Calculated properties

compound & symmetry & system & functional & remark & top zone-centre optical mode [cm-1] \\
\hline
CdTiTeO6 & P312 & - & DFT-r2SCAN & without LO-TO splitting & 692 \\
monoclinic NiTa5 & C2/m, no. 12 & - & DFT-PBEsol & without LO-TO splitting & 187 \\
orthorhombic MgRhZn & Amm2, no. 38 & ε_biax = +1% in the (100) plane & DFT-r2SCAN & without LO-TO splitting & 332 \\
tetragonal Al2AsCuS2 & I-4m2, no. 119 & - & DFT-r2SCAN & without LO-TO splitting & 457 \\
trigonal CsO8S2Sc & P-3m1, no. 164 & - & DFT-PBEsol & without LO-TO splitting & 1234 \\
trigonal Cl6Cs2Zr & P-3m1, no. 164 & under uniaxial strain of +1.5% in the [1-100] direction & HSE12+SOC & without LO-TO splitting & 323 \\
In2Al3P4As & R3m & on the lattice of In2Ga3P4As & DFT-r2SCAN & without LO-TO splitting & 446 \\
P2Se3 & P21/m & - & DFT-PBEsol & without LO-TO splitting & 360 \\
trigonal LiRhS2 & P-3m1, no. 164 & - & DFT-PBEsol & without LO-TO splitting & 333 \\
monoclinic C2SiTiW2 & Cm, no. 8 & - & SevenNet-l3i5 (machine-learned potential) & doubtful: it relaxed to a cell whose proportions differ from the given one's by over 8%; without LO-TO splitting & 680 \\
rhombohedral AlBP2 & R3m, no. 160 & under uniaxial strain of +2% in the [0001] direction & PET-OMat-S (machine-learned potential) & without LO-TO splitting & 675 \\
tetragonal AgMoNi2 & I-4m2, no. 119 & - & DFT-HSE06 & without LO-TO splitting & 261 \\